Calculated properties

diffusion of the pair of substitutional Cl and a vacancy on Al sites along the Σ3 (112)[1-10] symmetric tilt grain boundary in CsCl-type IrAl / PBEsol (remark: not checked against measurements) / Em along [11̄0]: 2.58 eV / Em along [111̄]: 3.46 eV / migration barrier along the easiest direction, referenced to bulk: 0.27 eV / migration barrier in the easiest direction minus the bulk's, plus the segregation energy: -0.02 eV